Computed values

[GGA-PBEsol] pristine Co(0001), band of the Mo-O stretch of O bonded to two Co and Mo (one mode per cell) at the reacting site after the step MoO2Cl2 → MoOCl2* + O*, A_cell = 0.8 nm² (remark: the product may have lower forms): average interatomic distance in the bonds that stretch = 1.822 Å
[ωB97X-D3(BJ)] the gas-phase protolysis TiCpCl2F + HF → TiCpClF2 + HCl: length of the first reactant's titanium–chlorine bond undergoing reaction = 2.21 Å, MBO(Ti–Cl) for the reacting bond in the first reactant = 1.11, Hirshfeld atomic charge on titanium in reactant 1 = 0.43 e, length of the reacting H–F bond in the second reactant = 0.93 Å, Mayer bond order in reactant 2 of the H–F bond involved in the reaction = 0.97
[ωB97M-V/SMD//B3LYP-D4] first intermediate (IM1) of the aqueous Si(OH)2F-GeH3 + HF reaction (Si–Ge cleavage, SiGe cluster model), 3 further explicit waters, etchant at 1 mol/L, associative path; at this point: adduct: Wiberg index of the scissile Si–Ge bond to the leaving group = 0.87, partial charge on the central Si from IAO population analysis = 1.62 e, q_IAO(leaving Ge) = 0.12 e
[rev-vdW-DF2] reaction Ni(acac)2(g) + CH3CH(CH3)OH(g) → Ni(s) + 2 Hacac(g) + CH3C(CH3)O(g), Hacac: acetylacetone (enol), acac: acetylacetonate (remark: this method missed its lab check, putting depositions too far uphill): ΔEel for the reaction = 0.18 eV, reaction free energy at 200 °C with each gas at 1 bar = -0.92 eV, reaction free energy at 300 °C with each gas at 1 bar = -1.12 eV, reaction free energy at 400 °C with each gas at 1 bar = -1.32 eV